DFT results

Formula, Space group, Theory, Volume [Å³/atom]
HfMoZr4N6, No. 6, r²SCAN, 11.7